According to detailed balance with unit sticking on rev-vdW-DF2, Al(CH3)Br2 adsorbed on Al/Sc-terminated Al3Sc(111) (remark: this method missed its lab check on binding energies; some starts fell apart, so it may be short-lived) has a log10 k_des (s⁻¹) at 200 °C of -2.8, a log10 k_des (s⁻¹) at 300 °C of 0.6 and a log10 k_des (s⁻¹) at 400 °C of 2.9. According to LDA, polar Pca2₁ HfO2 with anion-site N at 9.38% and charge-compensating O vacancies at 4.69% of the O sites (stress-free, Hf32O55N6 cell, single domain, axis 1 the long one and 3 along the polarization as counted from fluorite) (remark: not checked against measurements) has a piezoelectric modulus d33 of 0.2 pm/V, a piezoelectric modulus d31 of 0.7 pm/V, a piezoelectric modulus d32 of -2.1 pm/V, a piezoelectric modulus d15 of 1.7 pm/V, a piezoelectric modulus d24 of 11.0 pm/V and a d33,f with in-plane substrate clamping, along c of -0.31 pm/V. According to HSE06-D3(BJ)//r²SCAN+rVV10 with a CCSD(T) cluster correction, the etch step (*Si)(*SiH)2SiF + HF(g) + HF(g) → (*SiH)2SiF2 + *SiH + HF(g) (HF breaking the Si-Si back bond, with a second HF as the proton's relay) on (110) surface of silicon with every outermost atom terminated by a single hydrogen atom (1.25 nm² cell) (remark: not checked against measurements) has a total binding energy of the two coadsorbed reactants relative to the free molecules and surface (negative if bound) of -0.60 eV, a reaction energy from separated reactants to separated products of -0.95 eV, a reaction energy from separated reactants to adsorbed products of -1.16 eV and an energy required to desorb the volatile reaction product of 0.21 eV. According to harmonic transition-state theory on r²SCAN+rVV10//rev-vdW-DF2, decomposition of adsorbed SiI(CH3)3 to adsorbed SiI(CH3)2 and adsorbed CH3 on the Cu(111) surface (remark: the same calculation in rev-vdW-DF2 missed its lab check on barriers; only an estimate, as no saddle converged) has a log10 of the forward rate constant in s⁻¹ at 200 °C of 1.9, a log10 of the forward rate constant in s⁻¹ at 300 °C of 3.6, a log10 of the forward rate constant in s⁻¹ at 400 °C of 4.8 and a log₁₀ of the surface reaction probability per collision from the gas phase at 300 °C of -5.4.